DFT results

SmPtSn (No. 189) was studied in r2SCAN, where its small-sphere absorption in water over the 400–700 nm range equals 12 μm²/μm³ and its small-sphere absorption in water over the 700–1350 nm range equals 3.1 μm²/μm³.
Within r2SCAN+rVV10, RhSnS3 (No. 11) is found to have a small-sphere absorption in water over the 400–700 nm range of 13 μm²/μm³ and a small-sphere absorption in water over the 700–1350 nm range of 3.0 μm²/μm³.
Within r2SCAN, La2IrPtZn (No. 129) is found to have a small-sphere absorption in water over the 400–700 nm range of 14 μm²/μm³ and a small-sphere absorption in water over the 700–1350 nm range of 5.1 μm²/μm³.
Within r2SCAN, NbAgZn2 (No. 123) is found to have a small-sphere absorption in water over the 400–700 nm range of 15 μm²/μm³ and a small-sphere absorption in water over the 700–1350 nm range of 6.5 μm²/μm³.
Pd2AuAl2 (Cmc21) was studied in r2SCAN, where its small-sphere absorption in water over the 400–700 nm range equals 22 μm²/μm³ and its small-sphere absorption in water over the 700–1350 nm range equals 5.0 μm²/μm³.
ThCd3 (No. 194) was studied in r2SCAN, where its small-sphere absorption in water over the 400–700 nm range equals 24 μm²/μm³ and its small-sphere absorption in water over the 700–1350 nm range equals 4.2 μm²/μm³.
Within r2SCAN, TiCd (No. 129) is found to have a small-sphere absorption in water over the 400–700 nm range of 12 μm²/μm³ and a small-sphere absorption in water over the 700–1350 nm range of 4.7 μm²/μm³.
Sn3AsTeSe (No. 11) was studied in r2SCAN+rVV10, where its small-sphere absorption in water over the 400–700 nm range equals 8.6 μm²/μm³ and its small-sphere absorption in water over the 700–1350 nm range equals 3.1 μm²/μm³.
La2Au3Zn4Ga (No. 115) was studied in r2SCAN, where its small-sphere absorption in water over the 400–700 nm range equals 23 μm²/μm³ and its small-sphere absorption in water over the 700–1350 nm range equals 4.5 μm²/μm³.
Sr2Au6ZnAl (No. 12) was studied in r2SCAN, where its small-sphere absorption in water over the 400–700 nm range equals 27 μm²/μm³ and its small-sphere absorption in water over the 700–1350 nm range equals 4.5 μm²/μm³.
Within r2SCAN, YScRh (No. 11) is found to have a small-sphere absorption in water over the 400–700 nm range of 16 μm²/μm³ and a small-sphere absorption in water over the 700–1350 nm range of 6.0 μm²/μm³.
Within r2SCAN, Y3Rh7Cu2 (No. 166) is found to have a small-sphere absorption in water over the 400–700 nm range of 14 μm²/μm³ and a small-sphere absorption in water over the 700–1350 nm range of 3.2 μm²/μm³.
Within r2SCAN, EuNi12B6 (R-3m) is found to have a small-sphere absorption in water over the 400–700 nm range of 21 μm²/μm³ and a small-sphere absorption in water over the 700–1350 nm range of 5.2 μm²/μm³.
ScHfInGa (No. 99) was studied in r2SCAN, where its small-sphere absorption in water over the 400–700 nm range equals 14 μm²/μm³ and its small-sphere absorption in water over the 700–1350 nm range equals 6.5 μm²/μm³.
Within r2SCAN, HfPd5P (No. 123) is found to have a small-sphere absorption in water over the 400–700 nm range of 12 μm²/μm³ and a small-sphere absorption in water over the 700–1350 nm range of 3.1 μm²/μm³.
Within r2SCAN, TaNb4Al (No. 12) is found to have a small-sphere absorption in water over the 400–700 nm range of 13 μm²/μm³ and a small-sphere absorption in water over the 700–1350 nm range of 3.6 μm²/μm³.